{"compound": "H-saturated Si(001)-(2×1) surface", "system": "reaction GeH3SiH3(g) + H* → GeH3* + SiH4(g) (exchange with a surface group; the molecule's Ge atom gives one of its own H atoms to the leaving group, and takes the surface's) at a surface Si atom, 2.36 nm² supercell", "method": "transition-state theory on rev-vdW-DF2//r2SCAN+rVV10", "remark": "not checked against measurements", "log_10 r for barrier crossing from the gas phase (r in s⁻¹ per unoccupied site, p = 1 Torr, T = 400 °C)": -6.0, "log_10 r for barrier crossing from the gas phase (r in s⁻¹ per unoccupied site, p = 1 Torr, T = 600 °C)": -4.0, "log_10 r for barrier crossing from the gas phase (r in s⁻¹ per unoccupied site, p = 1 Torr, T = 800 °C)": -2.7, "log_10 r for barrier crossing from the gas phase (r in s⁻¹ per unoccupied site, p = 1 Torr, T = 1000 °C)": -1.8, "log10 k for the surface reaction of the adsorbed reactant (k in s⁻¹, 400 °C)": 2.5, "log10 k for the surface reaction of the adsorbed reactant (k in s⁻¹, 600 °C)": 4.9}
{"compound": "α-cristobalite SiO2(101) with 4.9 single silanols per nm²", "system": "reaction O-H* + BH3 → O-BH2* + H2 (first ligand exchange), 1.63 nm² cell", "method": "transition-state theory on r2SCAN+rVV10", "remark": "this method missed its lab check on barriers", "log_10 r for barrier crossing from the gas phase (r in s⁻¹ per unoccupied site, p = 1 Torr, T = 100 °C)": 1.1, "log_10 r for barrier crossing from the gas phase (r in s⁻¹ per unoccupied site, p = 1 Torr, T = 200 °C)": 1.1, "log_10 r for barrier crossing from the gas phase (r in s⁻¹ per unoccupied site, p = 1 Torr, T = 300 °C)": 1.0, "log_10 r for barrier crossing from the gas phase (r in s⁻¹ per unoccupied site, p = 1 Torr, T = 400 °C)": 1.0, "log10 k for the surface reaction of the adsorbed reactant (k in s⁻¹, 100 °C)": 1.3, "log10 k for the surface reaction of the adsorbed reactant (k in s⁻¹, 200 °C)": 3.5}
{"compound": "Ge(111) terminated with one F per outermost Ge atom", "system": "etch step (*Ge)2GeF2 + Cl2(g) → (*Ge)GeClF2 + *GeCl (Cl2 breaking the Ge-Ge back bond; once the site has reacted with 1 F2), 1.25 nm² surface cell", "method": "transition-state theory on ωB97M-V//r2SCAN+rVV10", "remark": "r2SCAN+rVV10 missed its lab check on barriers; a lower path may exist; an adsorbed atom starts beneath the surface; its electronic state is in doubt", "log10 of the pseudo-first-order rate constant in s⁻¹ per free site, from the gas at 1 Torr and 25 °C": -18.9, "log10 of the pseudo-first-order rate constant in s⁻¹ per free site, from the gas at 1 Torr and 250 °C": -9.7, "log10 of the pseudo-first-order rate constant in s⁻¹ per free site, from the gas at 1 Torr and 600 °C": -4.7, "log10 k (k in s⁻¹) at 25 °C, starting from the adsorbed state": -12.3, "log10 k (k in s⁻¹) at 250 °C, starting from the adsorbed state": -1.8}
{"compound": "adsorbate-free β-Si₃N₄(0001)", "system": "etch step *Si + *NH2 + HBr(g) → *Si-Br + NH3(g) (HBr turning NH2 into NH3; once the site has reacted with 2 HBr), 1.50 nm² surface cell", "method": "transition-state theory on rev-vdW-DF2//r2SCAN+rVV10", "remark": "not checked against measurements; the surface is metastable, as it has a lower form", "common logarithm of the rate in s⁻¹ per empty site for crossing the barrier from the gas at 1 Torr and 250 °C": 4.0, "common logarithm of the rate in s⁻¹ per empty site for crossing the barrier from the gas at 1 Torr and 600 °C": 3.6, "log₁₀ of the surface reaction rate constant k (s⁻¹) from the adsorbed state at 25 °C": 2.3, "log₁₀ of the surface reaction rate constant k (s⁻¹) from the adsorbed state at 250 °C": 6.9, "log₁₀ of the surface reaction rate constant k (s⁻¹) from the adsorbed state at 600 °C": 9.4}